First-principles data

LDA gives LiAgTaNbO6 (space group R3) a C44 of 62.41 GPa, a maximum phonon frequency at Γ (simulation cell) of 907.6 cm⁻¹, a formation energy referenced to the R3 phases of LiAgTa2O6 and LiAgNb2O6 of 0.613 meV per atom, a ν (Hill average) of 0.311, a polycrystalline longitudinal sound velocity of 5.756 km/s and a polycrystalline transverse sound velocity of 3.017 km/s.

PET-OMAD-S (machine-learned potential) predicts that SrSc2HfO6 (space group #164) has a C44 of 50.14 GPa, a ν (Hill average) of 0.340, a polycrystalline longitudinal sound velocity of 6.227 km/s, a polycrystalline transverse sound velocity of 3.063 km/s and a θD from the mean sound velocity of 431.9 K.

PET-OMat-S (machine-learned potential) predicts that Au2ZnGeTe4 (space group I-4) has a C44 of 24.49 GPa, a ν (Hill average) of 0.323, a polycrystalline longitudinal sound velocity of 3.122 km/s, a polycrystalline transverse sound velocity of 1.597 km/s and a θD from the mean sound velocity of 169.6 K.

MACE-MPA-0 (machine-learned potential) predicts that AuCu5In2 (space group #139) has a C44 of 53.73 GPa, a ν (Hill average) of 0.351, a polycrystalline longitudinal sound velocity of 3.969 km/s, a polycrystalline transverse sound velocity of 1.902 km/s and a θD from the mean sound velocity of 257.0 K.